Calculations on the Cl-for-O substitution in amorphous In-Ga oxide with 1 In to every 1 Ga (Fermi level at the conduction-band minimum, relative to ½Cl₂ and ½O₂) with HISS (remark: a learned potential made the glass; not checked against measurements) yield a standard deviation of the formation energy over sites, charge state +1 of 0.31 eV. With HSE06 (relaxed in HSE06), we obtain for hydrogen interstitial (H_i) in low-density amorphous InGaZnO₄, density 4.75 g/cc (EF = E_CBM, μ = ½E(H₂)) (remark: a learned potential made the glass; not checked against measurements; some of its traps are shallow in r2SCAN, and may ionise in a larger cell) a standard deviation of the formation energy over sites, charge state -1 of 0.35 eV. With HSE06 (relaxed in HSE06), we obtain for an O vacancy occupied by two H in amorphous In-Zn oxide with In:Zn = 1:2 (Fermi level at the conduction-band minimum, relative to ½O₂ and ½H₂) (remark: a learned potential made the glass; not checked against measurements) a standard deviation of the formation energy over sites, charge state +2 of 0.29 eV and a standard deviation of the formation energy over sites, charge state 0 of 0.57 eV. With DFT-HSE06, we obtain for an O vacancy in amorphous In-Ga-Zn oxide (In:Ga:Zn = 1:3:6) (Fermi level at the conduction band minimum, against ½O2) (remark: a learned potential made the glass; not checked against measurements; some of its traps are shallow in r2SCAN, and may ionise in a larger cell) a standard deviation of the formation energy over sites, charge state 0 of 0.27 eV. Calculations on hydrogen interstitial defect in a-In-Ga-O, In/Ga = 1/5 (EF = E_CBM, μ = ½E(H₂)) with DFT-HSE06 (remark: a learned potential made the glass; not checked against measurements) yield a standard deviation of the formation energy over sites, charge state +1 of 0.29 eV and a SD over sites of the formation energy E_f in the -1 charge state (non-hydride configurations excluded at -1) of 0.26 eV. Calculations on the Cl-for-O substitution in amorphous In-Zn oxide with 5 In to every 1 Zn (Fermi level at the conduction-band minimum, relative to ½Cl₂ and ½O₂) with DFT-r2SCAN (remark: a learned potential made the glass; not checked against measurements; some sites trap no further electrons) yield a standard deviation of the formation energy over sites, charge state +1 of 0.23 eV. Calculations on interstitial fluorine in amorphous indium gallium zinc oxide (In:Ga:Zn = 5:1:3) (EF = E_CBM, μ = ½E(F₂)) with DFT-HSE06 (remark: a learned potential made the glass; not checked against measurements) yield a standard deviation of the formation energy over sites, charge state -1 of 0.29 eV. With DFT-r2SCAN, we obtain for vacant O site in amorphous In–Ga–Zn oxide (In:Ga:Zn = 4:2:3) (EF = E_CBM, μ = ½E(O₂)) (remark: a learned potential made the glass; not checked against measurements; some of its traps are shallow in r2SCAN, and may ionise in a larger cell) a standard deviation of the formation energy over sites, charge state 0 of 0.30 eV. Calculations on interstitial F in amorphous In-Ga-Zn oxide (In:Ga:Zn = 1:2:1) (Fermi level at the conduction band minimum, against ½F2) with HISS (remark: a learned potential made the glass; not checked against measurements) yield a standard deviation of the formation energy over sites, charge state -1 of 0.19 eV. Calculations on vacant O site in amorphous In–Ga–Zn oxide (In:Ga:Zn = 2:3:1) (EF = E_CBM, μ = ½E(O₂)) with DFT-HSE06 (remark: a learned potential made the glass; not checked against measurements; some of its traps are shallow in r2SCAN, and may ionise in a larger cell) yield a standard deviation of the formation energy over sites, charge state 0 of 0.46 eV. With HISS, we obtain for the N-for-O substitution in amorphous In-Zn oxide with 1 In to every 5 Zn (Fermi level at the conduction-band minimum, relative to ½N₂ and ½O₂) (remark: a learned potential made the glass; not checked against measurements, and a related check on crystals missed; a single hole may be bound too weakly) a standard deviation of the formation energy over sites, charge state 0 of 0.14 eV. With DD-PBE0, we obtain for an H at an O vacancy site in amorphous In Zn oxide with In and Zn in the atomic ratio 1:3 (Fermi level at the conduction-band minimum, relative to ½O₂ and ½H₂) (remark: a learned potential made the glass; not checked against measurements) a standard deviation of the formation energy over sites, charge state +1 of 0.35 eV. With HSE06 (relaxed in HSE06), we obtain for an O vacancy in amorphous In-Zn oxide (In:Zn = 2:1) (Fermi level at the conduction band minimum, against ½O2) (remark: a learned potential made the glass; not checked against measurements) a standard deviation of the formation energy over sites, charge state +2 of 0.48 eV. Calculations on vacant O site in amorphous In–Ga–Zn oxide (In:Ga:Zn = 2:1:1) (EF = E_CBM, μ = ½E(O₂)) with DFT-r2SCAN (remark: a learned potential made the glass; not checked against measurements) yield a standard deviation of the formation energy over sites, charge state +2 of 0.69 eV. Calculations on an O vacancy occupied by two H in amorphous In-Ga oxide with In:Ga = 3:1 (Fermi level at the conduction-band minimum, relative to ½O₂ and ½H₂) with HSE06 (relaxed in HSE06) (remark: a learned potential made the glass; not checked against measurements) yield a standard deviation of the formation energy over sites, charge state +2 of 0.49 eV and a standard deviation of the formation energy over sites, charge state 0 of 0.26 eV. With DFT-r2SCAN, we obtain for interstitial chlorine in amorphous indium gallium zinc oxide (In:Ga:Zn = 1:4:1) (EF = E_CBM, μ = ½E(Cl₂)) (remark: a learned potential made the glass; not checked against measurements) a standard deviation of the formation energy over sites, charge state -1 of 0.46 eV. Calculations on the Cl-for-O substitution in amorphous Ga-Zn oxide with 1 Ga to every 5 Zn (Fermi level at the conduction-band minimum, relative to ½Cl₂ and ½O₂) with DD-PBE0 (remark: a learned potential made the glass; not checked against measurements; some of its traps are shallow in r2SCAN, and may ionise in a larger cell) yield a standard deviation of the formation energy over sites, charge state -1 of 0.60 eV. Calculations on fluorine interstitial defect in a-In-Zn-O, In/Zn = 1/1 (EF = E_CBM, μ = ½E(F₂)) with HISS (remark: a learned potential made the glass; not checked against measurements) yield a standard deviation of the formation energy over sites, charge state -1 of 0.33 eV. With DFT-r2SCAN, we obtain for fluorine incorporated in place of oxygen in an amorphous oxide of In, Ga and Zn in the atomic ratio 3:1:2 (Fermi level at the conduction-band minimum, relative to ½F₂ and ½O₂) (remark: a learned potential made the glass; not checked against measurements; some sites trap no further electrons; some of its traps are shallow in r2SCAN, and may ionise in a larger cell) a standard deviation of the formation energy over sites, charge state -1 of 0.62 eV. Calculations on chlorine incorporated in place of oxygen in an amorphous oxide of In, Ga and Zn in the atomic ratio 1:1:2 (Fermi level at the conduction-band minimum, relative to ½Cl₂ and ½O₂) with HISS (remark: a learned potential made the glass; not checked against measurements; some of its traps are shallow in r2SCAN, and may ionise in a larger cell) yield a standard deviation of the formation energy over sites, charge state -1 of 1.34 eV. Calculations on interstitial O in non-crystalline Ga₂O₃ (EF = E_CBM, μ = ½E(O₂)) with DD-PBE0 (remark: a learned potential made the glass; not checked against measurements, and a related check on crystals missed) yield a standard deviation of the formation energy over sites, charge state 0 of 0.26 eV and a standard deviation of the formation energy over sites, charge state -2 of 0.42 eV. With DD-PBE0, we obtain for vacant O site in amorphous In–Ga–Zn oxide (In:Ga:Zn = 2:1:3) (EF = E_CBM, μ = ½E(O₂)) (remark: a learned potential made the glass; not checked against measurements; some of its traps are shallow in r2SCAN, and may ionise in a larger cell) a standard deviation of the formation energy over sites, charge state 0 of 0.39 eV. With HSE06 (relaxed in HSE06), we obtain for fluorine incorporated in place of oxygen in an amorphous oxide of In, Ga and Zn in the atomic ratio 4:1:1 (Fermi level at the conduction-band minimum, relative to ½F₂ and ½O₂) (remark: a learned potential made the glass; not checked against measurements; the sites that gave a value needn't be typical; some sites trap no further electrons; some of its traps are shallow in r2SCAN, and may ionise in a larger cell) a standard deviation of the formation energy over sites, charge state -1 of 0.74 eV. Calculations on chlorine incorporated in place of oxygen in an amorphous oxide of In, Ga and Zn in the atomic ratio 3:2:1 (Fermi level at the conduction-band minimum, relative to ½Cl₂ and ½O₂) with DFT-HSE06 (remark: a learned potential made the glass; not checked against measurements; some of its traps are shallow in r2SCAN, and may ionise in a larger cell) yield a standard deviation of the formation energy over sites, charge state -1 of 0.78 eV. With HISS, we obtain for the F_O defect in amorphous In₂O₃ (Fermi level at the conduction-band minimum, relative to ½F₂ and ½O₂) (remark: a learned potential made the glass; not checked against measurements; the sites that gave a value needn't be typical; some sites trap no further electrons; some of its traps are shallow in r2SCAN, and may ionise in a larger cell) a standard deviation of the formation energy over sites, charge state -1 of 0.85 eV. With DFT-r2SCAN, we obtain for nitrogen incorporated in place of oxygen in an amorphous oxide of In, Ga and Zn in the atomic ratio 2:1:2 (Fermi level at the conduction-band minimum, relative to ½N₂ and ½O₂) (remark: a learned potential made the glass; not checked against measurements, and a related check on crystals missed) a standard deviation of the formation energy over sites, charge state +1 of 0.42 eV and a standard deviation of the formation energy over sites, charge state -1 of 0.25 eV. With DFT-HSE06, we obtain for interstitial hydrogen in amorphous indium gallium zinc oxide (In:Ga:Zn = 10:1:1) (EF = E_CBM, μ = ½E(H₂)) (remark: a learned potential made the glass; not checked against measurements) a standard deviation of the formation energy over sites, charge state +1 of 0.25 eV and a SD over sites of the formation energy E_f in the -1 charge state (non-hydride configurations excluded at -1) of 0.39 eV. With HSE06 (relaxed in HSE06), we obtain for interstitial hydrogen in amorphous indium gallium zinc oxide (In:Ga:Zn = 1:3:2) (EF = E_CBM, μ = ½E(H₂)) (remark: a learned potential made the glass; not checked against measurements) a standard deviation of the formation energy over sites, charge state +1 of 0.22 eV and a SD over sites of the formation energy E_f in the -1 charge state (non-hydride configurations excluded at -1) of 0.21 eV. With DFT-HSE06, we obtain for fluorine incorporated in place of oxygen in an amorphous oxide of In, Ga and Zn in the atomic ratio 5:1:6 (Fermi level at the conduction-band minimum, relative to ½F₂ and ½O₂) (remark: a learned potential made the glass; not checked against measurements; some sites trap no further electrons; some of its traps are shallow in r2SCAN, and may ionise in a larger cell) a standard deviation of the formation energy over sites, charge state -1 of 0.59 eV. Calculations on an O vacancy occupied by a single H atom in amorphous In-Ga-Zn-O (In:Ga:Zn = 1:1:4) (Fermi level at the conduction-band minimum, relative to ½O₂ and ½H₂) with DD-PBE0 (remark: a learned potential made the glass; not checked against measurements; some of its traps are shallow in r2SCAN, and may ionise in a larger cell) yield a standard deviation of the formation energy over sites, charge state -1 of 0.47 eV. Calculations on oxygen interstitial defect in a-In-Ga-O, In/Ga = 2/1 (EF = E_CBM, μ = ½E(O₂)) with DFT-HSE06 (remark: a learned potential made the glass; not checked against measurements, and a related check on crystals missed) yield a standard deviation of the formation energy over sites, charge state 0 of 0.22 eV and a standard deviation of the formation energy over sites, charge state -2 of 0.34 eV. With DFT-HSE06, we obtain for hydrogen interstitial defect in a-Ga-Zn-O, Ga/Zn = 2/1 (EF = E_CBM, μ = ½E(H₂)) (remark: a learned potential made the glass; not checked against measurements) a standard deviation of the formation energy over sites, charge state +1 of 0.24 eV, a standard deviation of the formation energy over sites, charge state -1 of 0.39 eV and a SD over sites of the formation energy E_f in the -1 charge state (non-hydride configurations excluded at -1) of 0.36 eV.